DFT results

Calculations on AlNb₃C₂ in P6₃/mmc, No. 194 with r2SCAN yield a TCR at 300 K of 0.46 % per K, a ρ(77 K) of 5.2 μΩ·cm, a resistivity of a 8 nm nanowire along the most favorable of the three axes at 300 K of 81 μΩ·cm, a current-weighted electron mean free path at 300 K of 6.3 nm, a Drude relaxation time at 300 K of 15 fs and a carrier thermal conductivity at 300 K according to the Wiedemann–Franz law of 13 W/(m K).

With PBEsol + spin-orbit coupling, we obtain for Y2RuIrIn in Imm2 a TCR at 300 K of 0.35 % per K, a ρ(77 K) of 9.6 μΩ·cm, a resistivity of a 8 nm nanowire along the most favorable of the three axes at 300 K of 69 μΩ·cm, a current-weighted electron mean free path at 300 K of 5.0 nm, a Drude relaxation time at 300 K of 11 fs and a carrier thermal conductivity at 300 K according to the Wiedemann–Franz law of 14 W/(m K).

With r2SCAN, we obtain for Sr2NiCuSb2 in P-6m2 a TCR at 300 K of 0.35 % per K, a ρ(77 K) of 4.3 μΩ·cm, a resistivity of a 8 nm nanowire along the most favorable of the three axes at 300 K of 29 μΩ·cm, a current-weighted electron mean free path at 300 K of 11 nm, a Drude relaxation time at 300 K of 21 fs and a carrier thermal conductivity at 300 K according to the Wiedemann–Franz law of 30 W/(m K).

With r2SCAN, we obtain for Rh₄MgY₃ in R3̄m, No. 166 a TCR at 300 K of 0.35 % per K, a ρ(77 K) of 1.1 μΩ·cm, a resistivity of a 8 nm nanowire along the most favorable of the three axes at 300 K of 27 μΩ·cm, a current-weighted electron mean free path at 300 K of 27 nm, a Drude relaxation time at 300 K of 33 fs and a carrier thermal conductivity at 300 K according to the Wiedemann–Franz law of 120 W/(m K).

Calculations on InP₃ in R3̄m, No. 166 with r2SCAN yield a TCR at 300 K of 0.38 % per K, a ρ(77 K) of 11 μΩ·cm, a resistivity of a 8 nm nanowire along the most favorable of the three axes at 300 K of 190 μΩ·cm, a current-weighted electron mean free path at 300 K of 14 nm, a Drude relaxation time at 300 K of 22 fs and a carrier thermal conductivity at 300 K according to the Wiedemann–Franz law of 9.5 W/(m K).

Calculations on RuY₂ in I4/mcm, No. 140 with r2SCAN yield a TCR at 300 K of 0.35 % per K, a ρ(77 K) of 8.3 μΩ·cm, a resistivity of a 8 nm nanowire along the most favorable of the three axes at 300 K of 54 μΩ·cm, a current-weighted electron mean free path at 300 K of 6.1 nm, a Drude relaxation time at 300 K of 11 fs and a carrier thermal conductivity at 300 K according to the Wiedemann–Franz law of 18 W/(m K).

Calculations on SnZnCa in P6₃mc, No. 186 with r2SCAN yield a TCR at 300 K of 0.35 % per K, a ρ(77 K) of 6.8 μΩ·cm, a current-weighted electron mean free path at 300 K of 34 nm, a Drude relaxation time at 300 K of 47 fs, a carrier thermal conductivity at 300 K according to the Wiedemann–Franz law of 19 W/(m K) and a free-carrier plasma frequency of 1.6 eV.

With r2SCAN, we obtain for Pt₂PdSc in P4/mmm, No. 123 a TCR at 300 K of 0.35 % per K, a ρ(77 K) of 2.9 μΩ·cm, a resistivity of a 8 nm nanowire along the most favorable of the three axes at 300 K of 24 μΩ·cm, a current-weighted electron mean free path at 300 K of 9.1 nm, a Drude relaxation time at 300 K of 13 fs and a carrier thermal conductivity at 300 K according to the Wiedemann–Franz law of 45 W/(m K).

With r2SCAN, we obtain for TmNiGe3 in Cmmm a TCR at 300 K of 0.35 % per K, a ρ(77 K) of 5.7 μΩ·cm, a resistivity of a 8 nm nanowire along the most favorable of the three axes at 300 K of 36 μΩ·cm, a current-weighted electron mean free path at 300 K of 7.6 nm, a Drude relaxation time at 300 K of 8.9 fs and a carrier thermal conductivity at 300 K according to the Wiedemann–Franz law of 24 W/(m K).

Calculations on Nb₇B₄C₄ in Immm, No. 71 with r2SCAN yield a TCR at 300 K of 0.42 % per K, a ρ(77 K) of 2.9 μΩ·cm, a resistivity of a 8 nm nanowire along the most favorable of the three axes at 300 K of 37 μΩ·cm, a current-weighted electron mean free path at 300 K of 9.6 nm, a Drude relaxation time at 300 K of 12 fs and a carrier thermal conductivity at 300 K according to the Wiedemann–Franz law of 26 W/(m K).

With r2SCAN, we obtain for 1T-Nb2CS2 in P-3m1 a TCR at 300 K of 0.38 % per K, a ρ(77 K) of 15 μΩ·cm, a resistivity of a 8 nm nanowire along the most favorable of the three axes at 300 K of 73 μΩ·cm, a current-weighted electron mean free path at 300 K of 2.2 nm, a Drude relaxation time at 300 K of 3.7 fs and a carrier thermal conductivity at 300 K according to the Wiedemann–Franz law of 8.0 W/(m K).

With r2SCAN, we obtain for Sr3ZnIn in Cmcm a TCR at 300 K of 0.34 % per K, a ρ(77 K) of 16 μΩ·cm, a resistivity of a 8 nm nanowire along the most favorable of the three axes at 300 K of 80 μΩ·cm, a current-weighted electron mean free path at 300 K of 5.0 nm, a Drude relaxation time at 300 K of 12 fs and a carrier thermal conductivity at 300 K according to the Wiedemann–Franz law of 10 W/(m K).